Calculated properties

[EV93] PdIn4 (P4/nbm), (001) surface, 17.4 Å film: density of states within about 0.2 eV of the Fermi level = 0.455 states/eV per atom
[GGA-PBEsol] H3 Np1 (#164): density of states within about 0.4 eV of the Fermi level = 1.084 states/eV per atom, largest spin moment on one atom = 2.737 μB
[GGA-PBEsol] O3 Sn1 Sr1 (#74), iridium at the tin position (Ir_Sn), 1-in-6 replacement: lattice constant a = 5.671 Å, lattice constant b = 8.017 Å, lattice constant c = 5.746 Å, mean distance from the doped site to its 6 nearest neighbours = 2.020 Å, change in volume per atom = -1.317 %
[HSE03] Pt1 Ti4 Zn1, (101)-cut slab, ca. 9 Å thick: work function = 3.16 eV
[GGA-PBEsol] HfRuPdGa (I-4m2), Ti substituting for Hf, 1 in 8: density of states within about 0.4 eV of the Fermi level = 0.320 states/eV per atom
[HISS+SOC] Rh2In2Sn (P4/mbm), (100) surface, 3.5 Å film: density of states within about 0.2 eV of the Fermi level = 0.464 states/eV per atom
[GGA-PBEsol] Au1 Li7 N2 (#65), neutral missing lithium atom (v_Li) (12-fold site), 40-atom host supercell: net spin moment of the cell = 1 μB, largest spin moment on one atom = 0.366 μB
[rev-vdW-DF2] cubic Hf3N4 (I-43d), Ir substituting for Hf, 1 in 12: net spin moment of the cell = 0.950 μB, largest spin moment on one atom = 0.395 μB
[r2SCAN+rVV10] Ni1 Zn4 Zr5(101) (#123), 9.6 Å thick film: surface energy = 2.10 J/m²
[r²SCAN] Al1 N2 Sc1 (#26) (remark: doubtful: it relaxed to a cell whose proportions differ from the given one's by over 8%): volume = 12.2 Å³ per atom
[r2SCAN+D3(BJ)-ATM] B1 C4 Cu1 N4 (#215), zinc at the nitrogen position (Zn_N), 1-in-16 replacement: net spin moment of the cell = 1 μB, largest spin moment on one atom = 0.748 μB
[HSE06] Ca1 La2 N1 Sn1 (#123), neutral missing lanthanum atom (v_La), 30-atom supercell, elemental reference states (remark: doubtful: it includes the strain energy of another functional's geometry): formation energy = 1.32 eV
[optB88-vdW] Pt2 Sn3 (#194), scandium at the platinum position (Sc_Pt), x_Sc = 25%: density of states within about 0.4 eV of the Fermi level = 0.412 states/eV per atom
[LDA] Mg2 Mo1 N4 W1 (#12) (remark: doubtful: it includes the strain energy of another functional's geometry): formation energy = -1.54 eV per atom
[PET-OMat-S (machine-learned potential)] Se1 Si1 U1(100) (#139), 5.8 Å thick film: surface energy = 1.14 J/m²
[SG4] Ta2 Ti1 W5 (#139), neutral missing tungsten atom (v_W) (next to 8 W), 32-atom host supercell: density of states within about 0.4 eV of the Fermi level = 0.896 states/eV per atom
[WC] Ga1 In2 P1 Sb2(11-20) (#156), 8.7 Å thick film: electron affinity = 3.78 eV
[PBEsol+DMFT] orthorhombic BiMnO3(100), 11.2 Å thick film: largest lasting moment of a d shell in the paramagnet = 3.906 μB, largest instantaneous moment of a d shell = 3.988 μB
[GGA-PBEsol] Al2 As3 Ga3 P2 (#8), zinc at the aluminum position (Zn_Al) (site 2 of 2), 1-in-6 replacement: substitution energy = 1.12 eV
[GGA-PBEsol] Au1 In6 Pd5 (#10), neutral gold on the palladium site (Au_Pd) (site 1 of 3), 24-atom host supercell (remark: doubtful): density of states within about 0.4 eV of the Fermi level = 0.316 states/eV per atom
[optB86b-vdW] Ag1 Br3 Cl1 Rb2 (#38): density of states within about 0.4 eV of the Fermi level = 0.336 states/eV per atom
[r2SCAN+D3(BJ)] HgTlF6 (P-1), sheet, 1 layer: work function = 9.07 eV
[DSH] Ag1 Ba3 S6 U1 (#167): largest spin moment on one atom = 1.284 μB
[GGA-PBEsol] W2CoNi (C2/m): shortest distance between two atoms = 2.612 Å